According to RPBE, Sn at the Σ5 symmetric tilt grain boundary on the (310) plane with [001] tilt axis in fcc Au (one solute atom per 0.54 nm²) (remark: the same calculation in r2SCAN missed its lab check) has a segregation energy at the most stable site, relative to a substitutional site in bulk Au (negative = favorable segregation) of -0.52 eV.